compound, symmetry, method, result
barium chromium nitride BaCrN2, "Cmce, no. 64", r2SCAN, largest spin moment within a sphere 1.03 μB
AgBi3Se5, C2/m, r2SCAN shifted to the HSE06 gap + SOC, refractive index at 589 nm (at 22° from c) 4.54; refractive index at 589 nm (along b) 5.02; refractive index at 589 nm (at 17° from a) 5.22
Pd7Zn3, C2/m, r2SCAN, nearest neighbours (Pd–Zn) 2.52 Å
BaMgAl2Sn, Imm2, r2SCAN, formation energy -0.36 eV/atom
intermetallic Sc5Cu4Ga, "P4/mmm, no. 123", r2SCAN, colour CIELAB (L*) 71; colour CIELAB (a*) 2; colour CIELAB (b*) 8; colour CIELAB (C*) 8
CrCo5, C2/m, r2SCAN, mean Bader charge (Cr) 0.73 e; mean Bader charge (Co) -0.15 e
rubidium calcium bismuth chloride RbCaBiCl6, "P-31c, no. 163", r2SCAN+rVV10, electron mass (in the ab plane) 2.9 m_e; electron mass (along c) 14 m_e
intermetallic Sc3Cu4Ga2, "C2/m, no. 12", r2SCAN, states at the Fermi level 0.47 per eV per atom
intermetallic Mn2Pt3Cu, "Pmmm, no. 47", r2SCAN, plasma frequency 4.11 eV; rms Fermi velocity 5.23 ×10⁵ m/s; resistivity times mean free path 16.9 ×10⁻¹⁶ Ω m²; lowest plasma frequency 3.88 eV; highest plasma frequency 4.51 eV; resistivity times mean free path along best axis 14.6 ×10⁻¹⁶ Ω m²
scandium zirconium nitride Sc5ZrN4, "C2/m, no. 12", r2SCAN, "electrons per atom (filled shells, Sc 3d) 1.6; band centre from the Fermi level (filled shells, Sc 3d) -2.58 eV; electrons per atom (filled shells, Zr 4d) 2.4; band centre from the Fermi level (filled shells, Zr 4d) -3.75 eV; electrons per atom (filled shells, N 2p) 4.2; band centre from the Fermi level (filled shells, N 2p) -4.45 eV"
intermetallic Ti6NbGa5, "Immm, no. 71", r2SCAN, field gradient Vzz (Nb) 1.39 ×10²¹ V/m²; field gradient's asymmetry (Nb) 0.80; quadrupole coupling size (Nb) 10.7 MHz; highest NQR line (Nb) 1.69 MHz
cerium protactinium oxide CePaO4, "R-3m, no. 166", r2SCAN, "sizes of spin moments (with spin-orbit coupling, Ce) 0.85 μB"
C8H18Cd2Cl4N2O6, "P21/c, no. 14", r2SCAN+rVV10, electron mass (at 12° from c) 0.71 m_e; electron mass (at 12° from the normal to the bc plane) 1.1 m_e; electron mass (along b) 2.5 m_e
YNiRhSi2, I-4m2, r2SCAN, mean Bader basin volume (Y) 14.4 Å³; mean Bader basin volume (Ni) 13.6 Å³; mean Bader basin volume (Rh) 19.5 Å³; mean Bader basin volume (Si) 15.1 Å³
CaBiO2Cl, "P21/m, no. 11", r2SCAN shifted to the HSE06 gap, onset of direct absorption at 1 per μm 4.94 eV; theoretical onset above band gap 0.30 eV; onset of direct absorption at 10 per μm 5.20 eV; direct absorption at 589 nm 0.00 per μm; efficiency of an ideal solar cell 0.5 μm thick by direct absorption 0.0 %
intermetallic UCoGa5, "P4/mmm, no. 123", r2SCAN, interband ε2 (3 eV) 17; interband ε2 (5 eV) 11
Sr2Cu2SeSF2, "P4mm, no. 99", HSE06, theoretical band gap 2.66 eV
intermetallic V7Fe, "I4/mmm, no. 139", r2SCAN, resistivity times mean free path along worst axis 15.8 ×10⁻¹⁶ Ω m²
Ba2SrCaSe4, P2/m, r2SCAN+rVV10, elastic constant (C44) 36.0 GPa; elastic constant (C55) 36.2 GPa; elastic constant (C66) 26.8 GPa; elastic constant (C15) -11.2 GPa; elastic constant (C25) 11.1 GPa; elastic constant (C35) 0.1 GPa
Rb2AgCuBr4Cl2, "I4/mmm, no. 139", r2SCAN+U+rVV10, field gradient Vzz (Rb) -0.10 ×10²¹ V/m²; field gradient's asymmetry (Rb) 0.00; quadrupole coupling size (Rb) 0.321 MHz; highest NQR line (Rb) 0.160 MHz; field gradient Vzz (Ag) -4.45 ×10²¹ V/m²; field gradient's asymmetry (Ag) 0.00
cesium plutonium tin telluride CsPuSnTe3, "P21/m, no. 11", r2SCAN+rVV10, magnetisation 0.24 T
K2HgGeO4, "I-4, no. 82", r2SCAN, volume 16.7 Å³/atom
C8H12I2, "C2/c, no. 15", HSE06, theoretical band gap 4.08 eV
C6H12N2O7P2, "P-1, no. 2", r2SCAN+rVV10, gap slope with pressure -64.3 meV/GPa; theoretical gap slope with log volume 1.69 eV; theoretical least direct gap slope with log volume 1.77 eV; hydrostatic bulk modulus 26.3 GPa
Rb2CePaSe4, P2/m, r2SCAN+rVV10, site moments (Ce) 1.12 μB; site moments (Pa) 1.39 μB
full-Heusler Ba2AuSb, -, r2SCAN + SOC, valence spin splitting 0.00 meV; valence spin splitting coefficient α 0.00 eV Å; conduction spin splitting 0.00 meV; conduction spin splitting coefficient α 0.00 eV Å
Sr2Au2Sb, C2/m, r2SCAN+rVV10, reflectance (450 nm) 46 %; reflectance (550 nm) 41 %; reflectance (633 nm) 42 %; reflectance (650 nm) 42 %
intermetallic VNi14Zn, "P4/mmm, no. 123", r2SCAN, site moments (V) -0.63 μB
Hf2Mo3Si, P63/mmc, r2SCAN, states at Fermi level with spin-orbit coupling 0.70 per eV per atom
AgC2O2, "P21/c, no. 14", r2SCAN+rVV10, mean electron effective mass 0.59 m_e
molybdenum cobalt phosphide MoCoP, "P-62m, no. 189", r2SCAN, interband ε2 (3 eV) 18; interband ε2 (5 eV) 12
intermetallic CuAu14In, "Amm2, no. 38", r2SCAN, plasma frequency 6.93 eV; rms Fermi velocity 10.6 ×10⁵ m/s; resistivity times mean free path 11.5 ×10⁻¹⁶ Ω m²; lowest plasma frequency 6.70 eV; highest plasma frequency 7.21 eV; resistivity times mean free path along best axis 10.8 ×10⁻¹⁶ Ω m²